Simulation summary

Compound; Space group; Theory; Total oscillator strength of the first bright exciton [per nm³]; Height of the lowest singlet exciton above the lowest triplet [meV]; Binding energy of the lowest singlet exciton by the Bethe-Salpeter equation [eV]; Height of the first bright exciton above the lowest singlet [meV]
TlGeClF2; P21/m, no. 11; the Bethe-Salpeter equation (on r2SCAN's bands); 1.19; 712.6; 0.798; 0.000